First-principles data

Q: What does r2SCAN on HSE06 geometries give for F on O's site next to La on Hf's site in monoclinic HfO2 (P21/c) (charge +1, spin 1/2, on the O site with 3 Hf at a mean 2.08 Å, about C1 symmetry, nucleus: Hf with 7 O at 2.03 to 2.23 Å, 3.11 Å from the atom with the most spin) (remark: the isotropic part lacks core polarization)?
A: The ¹⁷⁷Hf isotropic hyperfine parameter a_iso is -7.75 MHz and the axial part (A∥ − A_iso)/2 of the ¹⁷⁷Hf hyperfine tensor is -0.36 MHz.